First-principles data

B2 cobalt monoaluminide, +2% uniaxial strain along [111] by EAM (force field) → mean atomic volume 11.1 A^3/atom
Ba3RuMnO7 [I4mm] by PBE+U → mean atomic volume 14.7 A^3/atom
InB7N8 [Cmm2], at 4 GPa by GFN1-xTB (tight binding) → mean atomic volume 9.1 A^3/atom
CoRh2CuAl8 [Cmmm], -2% biaxial strain in the (100) plane by GGA-PBE → mean atomic volume 15.9 A^3/atom